Calculated properties

With DFT (PBE), we obtain for the (001) surface of lautite (CuAsS) (5.5 Å thick layer) a work function Φ of 4.7 eV.
With PBE+D3(BJ), we obtain for MoSTe (R3m) a cell parameter a of 3.326 Å, a c of 19.12 Å, a calculated density of 6.950 g/cm^3, an average nearest-neighbor distance of 2.516 Å and an average layer spacing d_avg of 6.374 Å.
Calculations on the Ni3Sn4(001) surface (C2/m) (5.0 Å thick layer) with DFT (PBEsol) yield an average nearest-neighbor distance of 2.526 Å, a vertical distance between the film's topmost and bottommost nuclei of 2.974 Å and a minimum nearest-neighbour distance of 2.503 Å.
With AM05, we obtain for an In-for-Ge substitution (In_Ge) in HfGeO4 (Cmmm) (1 of 4 replaced) (remark: doubtful: it includes the strain energy of another functional's geometry) a substitution energy E_sub of 1.7 eV.
Calculations on the ScPO4(100) surface (I-4) (14.3 Å thick layer) with PBE0 yield an ionization energy of 8.3 eV.
Calculations on HfRuB (P-62m) with PW91 (remark: doubtful: it includes the strain energy of another functional's geometry) yield an E_f of -0.7 eV/atom.
Calculations on the ordered Ga0.4Al0.6Sb(100) surface (Imm2) (4.4 Å thick layer) with DFT (r2SCAN) yield an E_surf of 0.5 J/m^2.
With DFT (PBE), we obtain for the In2AlPAs2(11-20) surface (P3m1) (4.2 Å thick layer) an E_surf of 0.4 J/m^2.
With DFT (r2SCAN), we obtain for a Eu-for-In substitution (Eu_In) in InAl3Ga2N6 (Cm) (1 of 4 replaced) a calculated maximum bandgap in the neighbourhood of the Fermi energy of 1.762 eV and a calculated energy gap between occupied and unoccupied states of 0.696 eV.
Calculations on the FeB-type TiSi(100) surface (6.5 Å thick layer) with DFT (PBE) (remark: doubtful) yield an electronic DOS in a window of about ±0.2 eV centered on the Fermi energy of 0.594 states/eV per atom.
With DFT (PBE), we obtain for MgInAlO4 (R3m) (remark: doubtful: it includes the strain energy of another functional's geometry) an E_f of -2.4 eV/atom.
Calculations on the (11-20) surface of GaAlN2 (P3m1) (6.3 Å film) with DFT (PBE) yield an E_surf of 1.9 J/m^2.
With DFT (PBEsol), we obtain for Ca2VTaO6 (P4/mmm) a magnetization M of 0.2 μB/atom.
With DFT (PBEsol), we obtain for the ordered CuTe0.5Se0.5(11-20) surface (P-6m2) (8.1 Å thick layer) a work function Φ of 5.1 eV.
Calculations on TiO2 (P3_221) with DFT (PBEsol) (remark: doubtful) yield an average nearest-neighbor distance of 1.808 Å.
With WC, we obtain for the D022 VNi3(100) surface (I4/mmm) (5.3 Å thick layer) (remark: doubtful: it includes the strain energy of another functional's geometry) an E_surf of 3.4 J/m^2.
Calculations on BaCaZnN2 (Cmcm) with DFT (r2SCAN) yield an E_f of -0.6 eV/atom.
Calculations on the CdNiSe2(11-20) surface (R3m) (8.2 Å thick layer) with DFT (r2SCAN) yield an electronic DOS in a window of about ±0.2 eV centered on the Fermi energy of 0.289 states/eV per atom, a degree of spin polarisation around E_F of 45.41 % and a largest on-site spin moment of 0.947 μ_B.
Calculations on the TaMo2(110) surface (Fmmm) (6.6 Å thick layer) with DFT-LDA (remark: doubtful: it includes the strain energy of another functional's geometry) yield an E_surf of 3.5 J/m^2.
With EAM (force field), we obtain for TiCoCuAl (Pmm2) (remark: doubtful: it relaxed to a cell whose proportions differ from the given one's by over 8%) a bulk modulus B of 102 GPa.
Calculations on ordered AlP0.5As0.5 (R-3m) with DFT (PBE) yield an electronic DOS in a window of about ±0.4 eV centered on the Fermi energy of 0.328 states/eV per atom.
With DFT (PBE), we obtain for Zr3AlN (Cmcm) an electronic DOS in a window of about ±0.4 eV centered on the Fermi energy of 0.601 states/eV per atom.
With DFT (r2SCAN), we obtain for Ag2Al5 (R-3m) an electronic DOS in a window of about ±0.2 eV centered on the Fermi energy of 0.316 states/eV per atom.
Calculations on Ga substituting for Ge in Mn3Ge (P63/mmc) (1 in 6) with MACE-MPA-0 (machine-learned potential) yield a substitution energy E_sub of 0.2 eV.